1. amorphous oxide with a metal composition of In:Ga:Zn = 10:1:1, O atom (bonded to 4 In; 2.50 Å from the defect) at an O vacancy (charge +2; the missing O was bonded to 4 In; nearest metals In at 2.1 Å, In at 2.2 Å, In at 2.5 Å, In at 2.7 Å and In at 3.0 Å): LAK on r2SCAN geometries (remark: such values missed their lab check; a learned potential made the glass; includes a lasting rearrangement of the glass) electric quadrupole coupling constant C_Q of the O-17 nucleus -0.86 MHz
2. amorphous Ga-Zn oxide (Ga:Zn = 1:1), O atom (bonded to 2 Ga and 1 Zn; 2.91 Å from the defect) at an O vacancy (charge 0; the missing O was bonded to 2 Ga and 1 Zn; nearest metals Zn at 1.5 Å, Ga at 1.6 Å, Ga at 2.5 Å, Zn at 3.0 Å and Ga at 3.3 Å): r²SCAN (remark: such values missed their lab check; a learned potential made the glass) electric quadrupole coupling constant C_Q of the O-17 nucleus 4.48 MHz, asymmetry parameter of the nuclear quadrupole interaction 0.76
3. amorphous InZnO_x (In/Zn = 1/2), O atom (bonded to 2 In and 3 Zn at 1.99 to 2.29 Å), undefected host, quenched structure no. 4: r2SCAN with semicore states (remark: such values missed their lab check; a learned potential made the glass) electric quadrupole coupling constant C_Q of the O-17 nucleus -2.51 MHz
4. amorphous oxide with a metal composition of In:Ga:Zn = 2:3:1, O atom (of a hydroxyl; neighbours In at 2.09 Å (which has 6 O), Ga at 2.15 Å (5 O), In at 2.29 Å (6 O); H at 0.978 Å; 0.98 Å from the defect) at interstitial H (charge +1; as a hydroxyl; nearest metals Ga at 2.5 Å, In at 2.6 Å, Ga at 2.7 Å, In at 2.9 Å and Ga at 2.9 Å): LAK on r2SCAN geometries (remark: such values missed their lab check; a learned potential made the glass) electric quadrupole coupling constant C_Q of the O-17 nucleus -6.36 MHz, asymmetry parameter of the nuclear quadrupole interaction 0.25
5. amorphous Ga-Zn oxide (Ga:Zn = 2:1), O atom (bonded to 2 Ga and 1 Zn; 3.02 Å from the defect) at interstitial H (charge -1; as H on metal; nearest metals Zn at 1.7 Å, Ga at 1.7 Å, Ga at 2.8 Å, Ga at 3.0 Å and Ga at 3.4 Å): r²SCAN (remark: such values missed their lab check; a learned potential made the glass; usually not the lowest form at this charge) electric quadrupole coupling constant C_Q of the O-17 nucleus 4.94 MHz, asymmetry parameter of the nuclear quadrupole interaction 0.82
6. amorphous In-Zn oxide (In:Zn = 1:1), O atom (bonded to 2 In and 2 Zn; 3.65 Å from the defect) at interstitial H (charge +1; as a hydroxyl; nearest metals Zn at 2.5 Å, Zn at 2.5 Å, In at 2.6 Å, Zn at 2.9 Å and Zn at 2.9 Å): r²SCAN (remark: such values missed their lab check; a learned potential made the glass; the sign means little, as η is near 1) electric quadrupole coupling constant C_Q of the O-17 nucleus 2.53 MHz, asymmetry parameter of the nuclear quadrupole interaction 0.97
7. amorphous oxide with a metal composition of In:Ga:Zn = 3:2:1, O atom (bonded to 1 In, 2 Ga and 1 Zn; 2.88 Å from the defect) at an O vacancy with two H 2.1 and 4.1 Å away (charge +2; as one H on metal and a hydroxyl; the missing O was bonded to 1 In and 2 Ga; the metals nearest to the vacant site are Ga at 2.4 Å, In at 2.5 Å, Ga at 2.6 Å, In at 3.2 Å and In at 3.3 Å): LAK on r2SCAN geometries (remark: such values missed their lab check; a learned potential made the glass; the sign means little, as η is near 1) electric quadrupole coupling constant C_Q of the O-17 nucleus -2.14 MHz
8. amorphous InGaO_x (In/Ga = 1/5), O atom (bonded to 3 Ga; 2.90 Å from the defect) at an O vacancy (charge 0; the missing O was bonded to 4 Ga; nearest metals Ga at 1.5 Å, Ga at 2.0 Å, Ga at 2.3 Å, Ga at 2.4 Å and Ga at 3.3 Å): HSE06 on r2SCAN geometries (remark: such values missed their lab check; a learned potential made the glass) electric quadrupole coupling constant C_Q of the O-17 nucleus 5.44 MHz